Calculations on La2Ti2O7 in C2/m with r²SCAN yield a r2SCAN high-frequency relative permittivity of 3.86.
With phonons at Γ and the response to a field (r2SCAN), we obtain for Sr₅P₈ in #12 a static dielectric constant used in AMSET of 18.2 and an effective POP energy of 22 meV.
Calculations on O3-type NaCrS₂ in #166 with HSE06 (remark: without scattering by spins) yield an aa component of the lattice thermal conductivity tensor at 300 K (phonon Boltzmann equation, DFT-HSE06) of 11.64 W m⁻¹ K⁻¹, a b-axis lattice thermal conductivity at 300 K (HSE06, phonon BTE) of 11.64 W m⁻¹ K⁻¹, a HSE06 lattice thermal conductivity κ_lat in the c direction at 300 K from the phonon Boltzmann equation of 3.53 W m⁻¹ K⁻¹, an average isotopically pure lattice thermal conductivity at 300 K (BTE, HSE06) of 9.02 W m⁻¹ K⁻¹ and a phonon thermal conductivity in the direction of highest conductivity at 300 K from HSE06 Boltzmann transport calculations of 11.64 W m⁻¹ K⁻¹.
Calculations on Sc₃MnNi₈ in #160 with r²SCAN yield a maximum on-site magnetic moment of 4.03 μ_B, a μ_0M_s of 0.40 T, a magnitude of the spin polarisation P at the Fermi energy of 46 % and an E(lowest non-FM order) − E(FM) of 19 meV per magnetic atom.
With Eliashberg theory (on r2SCAN's linear response, with PBEsol's spin-orbit correction), we obtain for Y₄Pt₃Si in #25 a linear specific heat coefficient γ_el (r2SCAN, incl. any SOC correction) of 16.05 mJ/(mol K²), an anisotropic Eliashberg T_c (r2SCAN, with any spin-orbit correction) of 0.3 K, an EPC constant λ of 0.41, a superconducting T_c within the isotropic approximation to Eliashberg theory of 0.2 K, a London magnetic penetration depth of the defect-free crystal (r2SCAN plus any SOC correction) of 73 nm and a r2SCAN superconducting coherence length in the clean limit, including any spin-orbit correction of 1686 nm.
With derived from AMSET without the carriers' screening of phonons (r2SCAN's bands fitted to HSE06's, with spin-orbit coupling), and from the phonons' Boltzmann equation (r2SCAN+rVV10), we obtain for Zn₂TeS in #8 a peak n-type ZT at 600 K with the lattice thermal conductivity scaled from 300 K of 0.054.
With r2SCAN, of the electrons alone, at long wavelengths, we obtain for AgCuMgSiS₄ in #7 a linear birefringence of 0.091 and a n of 2.375.
With HSE06 with spin-orbit coupling where it matters, averaged at 300 K, over all directions, we obtain for Zn₂VN₃ in #36 an average hole effective mass (HSE06) of 1.17 m_e.
With phonons alone in r2SCAN, at 300 K, we obtain for BaCu₂As₂ in #139 a r2SCAN electron mean free path at 300 K of 4.0 nm.
Calculations on InWO₄ in #2 with r²SCAN yield a V/N of 12 Å³ per atom.
Calculations on perovskite TbVO₃ in #62 with r2SCAN+U yield a bulk modulus K of 202 GPa.
Calculations on BaNb₂O₃(AsO₄)₂ in #167 with HSE06 yield a calculated smallest direct band-gap energy E_g,dir of 4.09 eV, a calculated density of 4.50 g/cm^3 and a decomposition energy (negative if stable) of 2 meV atom⁻¹.